| compound | case | functional | remark | quadrupole coupling C_Q of ⁶⁷Zn [MHz] |
|---|---|---|---|---|
| amorphous oxide with a metal composition of In:Ga:Zn = 1:3:6 | Zn atom (bonded to 4 O at 1.96 to 2.03 Å), defect-free, melt-quenched sample 3 | r2SCAN with semicore states | such values missed their lab check; a learned potential made the glass | 20.2 |
| amorphous InGaZnO₄ | Zn atom (bonded to 5 O; 3.39 Å from the defect) at interstitial H (charge -1; as H on metal; nearest metals In at 1.9 Å, Ga at 2.0 Å, Zn at 2.6 Å, Ga at 3.1 Å and Zn at 3.4 Å) | HSE06 on r2SCAN geometries | such values missed their lab check; a learned potential made the glass; usually not the lowest form at this charge | 20.2 |